Calculated properties

## aqueous-phase hydrolysis of the Ta-O linkage by H3O⁺ in the TaO(OH)2-OTaO(OH)2 cluster representing Ta2O5, microsolvated by 2 additional H2O, c(etchant) = 1 mol/L, bond hydrolysis
r2SCAN-D4/SMD//B3LYP-D4 results
remark: this method missed its lab check; the metal has fewer neighbors than in many solids, so may react far more easily than its film; the metal may hold too few waters; ωB97M-V's barriers on metals are below measured ones; forms with a further bridge, which can be much lower, were left out
Gibbs energy barrier at 25 °C (largest rise from the reactants or any minimum reached first): 65.1 kJ/mol
log10 of the Eyring rate per bond in s⁻¹ (25 °C, 1 mol/L of etchant): 1.4

## amorphous In-Ga-Zn oxide (In:Ga:Zn = 2:1:3), Ga atom (bonded to 4 O; to 5 O without the defect; 2.43 Å from the defect) at an O vacancy (charge 0; the missing O was bonded to 1 In, 2 Ga and 1 Zn; nearest metals Ga at 1.5 Å, In at 1.9 Å, Zn at 2.0 Å, Ga at 2.4 Å and In at 3.2 Å)
LAK on r2SCAN geometries results
remark: such values missed their lab check; a learned potential made the glass
quadrupole coupling C_Q of ⁷¹Ga: -26.0 MHz

## the aqueous cleavage of the Si-N bond of Si(CH2SiH3)(OH)2-NHSiH3 (a cluster model of SiCN) by acid hydrolysis with H3O⁺, 3 further explicit waters, etchant at 1 mol/L, an alternative to the lowest path found, associative path
r2SCAN-D4/SMD//B3LYP-D4 results
remark: this method missed its lab check; ωB97M-V's Si-N barriers are far below those from measured etch rates
Gibbs energy barrier at 25 °C (largest rise from the reactants or any minimum reached first): 41.4 kJ/mol

## a-As2Se3, reaction As-As + H2O → As-OH + H-As of one molecule with one As-As bond, at one 2.55 Å bond picked as typical, with the attacked As bonded to 2 Se and 1 As, and the leaving As to 2 Se and 1 As at angles of 101° and 103° to the bond
r2SCAN+rVV10 results
remark: a learned potential made the glass
zero-point correction to the energy of the molecule beside the bond before it reacts (relative to the free gas and the empty glass): 0.06 eV